| Crystal | Space group | System | Method | Remark | Result |
|---|---|---|---|---|---|
| 4H-carborundum | - | substitutional Mn on the C site, 4H, C(k) site, charge state +1, 2 unpaired electrons, off-center Mn resembling an interstitial-vacancy pair, free-carrier scattering neglected, defect concentration 1×10²⁰ cm⁻³, directionally averaged | r2SCAN + T-matrix and Boltzmann transport | this method missed its lab check on dopants that give free carriers; the defect's scattering is probably a little low; leaves out scattering by the defect's spin or reorientation | κ$_{ph}$ at 300 K for a 20 nm phonon-boundary scattering length 21.8 W/m-K; κ$_{ph}$ at 300 K for a 100 nm phonon-boundary scattering length 41.2 W/m-K; κ$_{ph}$ at 300 K for a 1000 nm phonon-boundary scattering length 70.5 W/m-K |
| bixbyite In2O3 | Ia-3 | La on In's site, C2-symmetric In site, charge +2, no free-carrier scattering | r2SCAN + T-matrix and Boltzmann transport | this method missed its lab check on dopants that give free carriers; the defect's scattering is probably a little low; rough, as it's largely extrapolated to long waves; rough, as an atom is too loosely held to be harmonic | 300 K lattice thermal conductivity at a defect density of 1E21 cm-3 3.38 W/m-K |